Calculated properties

Calculations on the (11-20) Mg2Rh3Sb surface in R-3m with PBEsol yield an E_surf of 1.4 J/m².
With r2SCAN+U, we obtain for the (1 0 0) MnTiGeO5 surface in P-1 an E_surf of 0.9 J/m².